Calculated properties

When As incorporated on the Se sublattice (site 1 of 2) in PtSSe (#12) (substitution level 1/8) is calculated with DFT (r2SCAN), the calculated electronic gap between occupied and empty levels is 0.000 eV.
When Rh incorporated on the Ti sublattice in anatase TiO2 (substitution level 1/10) is calculated with hybrid DFT (HSE06), the calculated electronic gap between occupied and empty levels is 1.874 eV, the total magnetization of the cell is 1 Bohr magnetons and the maximum atom-resolved spin moment is 0.720 Bohr magnetons.
We ran DFT (LDA) on neutral P on the Al site (next to 4 P) in Al2Ga2P3As (#156) (calculated in a cell of 32 atoms) and found that its calculated electronic gap between occupied and empty levels is 0.000 eV.
When a neutral missing P atom (site 5 of 7) in Al2Ga6NP7 (#6) (calculated in a cell of 32 atoms) is calculated with DFT (r2SCAN), the calculated electronic gap between occupied and empty levels is 0.000 eV.
We ran DFT (PBEsol) on In2Hf6S (#225) and found that its calculated electronic gap between occupied and empty levels is 0.110 eV.
When neutral Hg on the Cu site in SnHgCuAgTe4 (#82) (calculated in a cell of 32 atoms) is calculated with hybrid DFT (HSE06), the calculated electronic gap between occupied and empty levels is 0.000 eV.
When a neutral missing S atom (6-fold site) in Bi2S3 (#2) (calculated in a cell of 30 atoms) is calculated with optB88-vdW, the calculated electronic gap between occupied and empty levels is 0.000 eV.
We ran AM05 on AgSbTe2 (#227) and found that its calculated electronic gap between occupied and empty levels is 0.000 eV.
We ran HSEsol on a neutral missing Ga atom (site 1 of 2) in Al4Ga2InN7 (#160) (calculated in a cell of 42 atoms) and found that its calculated electronic gap between occupied and empty levels is 0.735 eV, its total magnetization of the cell is 3 Bohr magnetons and its maximum atom-resolved spin moment is 0.526 Bohr magnetons.
We ran HSEsol on AlGa6N3P4 (#160) and found that its calculated electronic gap between occupied and empty levels is 0.000 eV.
When Br incorporated on the Se sublattice in a sheet of NiSe2 (with 2.08% bromine) is calculated with DFT (PBEsol), the calculated electronic gap between occupied and empty levels is 0.000 eV.
When Bi substituting for Ge in orthorhombic CuGeO3 (Pmma) (12.5% Bi) is calculated with r2SCANh (remark: not the ground state), the calculated electronic gap between occupied and empty levels is 1.181 eV, the total magnetization of the cell is 7 Bohr magnetons and the maximum atom-resolved spin moment is 0.730 Bohr magnetons.
When As incorporated on the Se sublattice (site 4 of 6) in HgCd5Se6 (#8) (substitution level 1/18) is calculated with hybrid DFT (HSE06), the calculated electronic gap between occupied and empty levels is 0.397 eV, the total magnetization of the cell is 1 Bohr magnetons and the maximum atom-resolved spin moment is 0.387 Bohr magnetons.
When Mg6Nb4O15F (Cm) is calculated with DSH, the calculated electronic gap between occupied and empty levels is 3.712 eV and the maximum atom-resolved spin moment is 0.472 Bohr magnetons.
When Zn incorporated on the Ti sublattice in D019 AlTi3 (substitution level 1/18) is calculated with r2SCAN+rVV10, the calculated electronic gap between occupied and empty levels is 0.000 eV.
We ran SCAN on neutral Sb on the As site (site 4 of 4) in Ga6PAs4Sb (#6) (calculated in a cell of 24 atoms) and found that its calculated electronic gap between occupied and empty levels is 0.104 eV.
When Ir substituting for Nb (6-fold site) in CsSr2Nb3O10 (P4/mmm) (1 in 6) is calculated with hybrid DFT (HSE06), the calculated electronic gap between occupied and empty levels is 1.327 eV, the total magnetization of the cell is 2 Bohr magnetons and the maximum atom-resolved spin moment is 0.945 Bohr magnetons.
When Ta3Nb3AsP5 (P1) is calculated with BEEF-vdW, the calculated electronic gap between occupied and empty levels is 0.000 eV.
We ran DFT (PBEsol) on NpO2 (#225) and found that its calculated electronic gap between occupied and empty levels is 0.000 eV.
We ran hybrid DFT (HSE06) on a neutral missing Al atom (site 5 of 6) in Al8P7As (#38) (calculated in a cell of 32 atoms) and found that its calculated electronic gap between occupied and empty levels is 0.000 eV.
We ran DFT (r2SCAN) on Ag incorporated on the Cd sublattice in Hg3CdSTe3 (#38) (substitution level 1/4) and found that its calculated electronic gap between occupied and empty levels is 0.000 eV.
When hexagonal Ge2Bi2Te5 (P-3m1) is calculated with HISS+SOC, the calculated electronic gap between occupied and empty levels is 0.072 eV.
When P substituting for Sb (site 3 of 3) in In2Ga2AsSb3 (Pm) (1 in 12) is calculated with hybrid DFT (HSE06), the calculated electronic gap between occupied and empty levels is 0.043 eV.
When I substituting for S (site 1 of 4) in AsTeS2 (P1) (25% I) is calculated with DFT (LDA), the calculated electronic gap between occupied and empty levels is 0.000 eV.